DFT results

Formula & Space group & Case & Theory & Remark & Equilibrium activation energy of diffusion by Ti vacancies, from its most stable site (Ti-rich) [eV] & Equilibrium activation energy of diffusion by Ti vacancies, from its most stable site (Si-rich) [eV] \\
\hline
Ti₅Si₃ & P6₃/mcm, #193 & solute In atoms, rich limits set by the pure elements or spontaneous vacancies, ignoring other compounds & DFT (r2SCAN) & this method missed its lab check; this route is in doubt & 7.16 & 4.03 \\